1. TaTiWC3 (Imm2): DFT-PBE DOS within ~0.2 eV of EF 0.355 states/eV per atom, ħω_p (directional average) 6.460 eV, direction-averaged ρλ 8.274 10⁻¹⁶ Ω m²
2. InLiO (P4/mmm): DFT-PBE DOS within ~0.2 eV of EF 0.160 states/eV per atom, mean carrier speed at the Fermi energy 7.528 10⁵ m/s
3. Ag2AuSn (Fm-3m): DFT (LDA) DOS within ~0.2 eV of EF 0.294 states/eV per atom, mean carrier speed at the Fermi energy 10.79 10⁵ m/s
4. V2FeAu (P4/mmm): DFT-PBEsol DOS within ~0.2 eV of EF 1.397 states/eV per atom, mean carrier speed at the Fermi energy 2.447 10⁵ m/s, spin polarisation near the Fermi level 14.13 %, highest spin moment of any atom 1.138 μ_B
5. AuGaAl (F-43m), (001) biaxial strain, ε = +1.5%: SCAN DOS within ~0.2 eV of EF 0.279 states/eV per atom, mean carrier speed at the Fermi energy 11.70 10⁵ m/s
6. CrTiMoN3 (P3m1): RPBE DOS within ~0.2 eV of EF 0.460 states/eV per atom, spin polarisation near the Fermi level -20.47 %, highest spin moment of any atom 2.066 μ_B
7. PbGe7 (P3m1): DFT (LDA) DOS within ~0.2 eV of EF 0.130 states/eV per atom
8. Zr3Bi (P63/mmc): DFT (r2SCAN) DOS within ~0.2 eV of EF 1.177 states/eV per atom
9. Ni3Cu3Sn2 (Pm), (001) biaxial strain, ε = +3%: DFT (r2SCAN) DOS within ~0.2 eV of EF 0.518 states/eV per atom
10. Ti3In (Pm-3m): DFT-PBEsol DOS within ~0.2 eV of EF 1.048 states/eV per atom, mean carrier speed at the Fermi energy 2.166 10⁵ m/s
11. SbTaH8 (Pmmm): DFT (LDA) DOS within ~0.2 eV of EF 0.266 states/eV per atom
12. Ta4VCN4 (Cm), +3% uniaxial strain along [001]: DFT (r2SCAN) DOS within ~0.2 eV of EF 0.375 states/eV per atom, strain energy per atom 13.74 meV atom⁻¹, stress along the uniaxial loading direction (positive for tension) 13.81 GPa